Li₂HgI₄ in I4̄2m (under 0.5 GPa) was studied in r²SCAN, where its calculated E_gap equals 2.45 eV.

Within r²SCAN, ordered Zn₀.₅Hg₀.₅S₀.₂₅Se₀.₂₅Te₀.₅ in Cmm2 is found to have a ΔHf of -0.43 eV/atom.

PbCaF₄ in I4₁/amd was studied in LDA, where its harmonic mean of the directional hole effective masses equals 2.646 m0.

Within PET-MAD-S 1.6 (machine-learned potential), Cu2Sn2AsBiSb2 in C2 is found to have a ΔHf of 0.08 eV/atom.